Computed values

crystal & symmetry & theory & result \\
\hline
Rb2AgCuBr5 & Cmc21 & r2SCAN+U+rVV10 & shortest Cu–Br bond length 2.38 Å; shortest Ag–Br bond length 2.74 Å; shortest Rb–Br bond length 3.30 Å \\
FePa(PO4)2 & P-1 & r2SCAN+U & shortest P–O bond length 1.53 Å; shortest Fe–O bond length 2.09 Å; shortest Pa–O bond length 2.40 Å \\
Li2CdNpF8 & #82 & r2SCAN+U & shortest Li–F bond length 1.90 Å; shortest Np–F bond length 2.26 Å; shortest Cd–F bond length 2.32 Å \\
Ti3Ta & #63 & DFT-r2SCAN & minimum Ti–Ti interatomic distance 2.75 Å; minimum Ta–Ta interatomic distance 2.80 Å \\
Fe5NiAl6 & #65 & DFT-r2SCAN & shortest Fe–Al bond length 2.52 Å; shortest Ni–Al bond length 2.52 Å \\
ScHf3Si4 & #6 & DFT-r2SCAN & minimum Si–Si interatomic distance 2.43 Å; shortest Hf–Si bond length 2.69 Å; shortest Sc–Si bond length 2.71 Å \\
LiClF & #2 & r2SCAN+rVV10 & shortest Li–F bond length 1.88 Å; minimum Cl–Cl interatomic distance 2.01 Å \\
YSc2S3 & #71 & DFT-r2SCAN & shortest Sc–S bond length 2.62 Å; shortest Y–S bond length 2.67 Å \\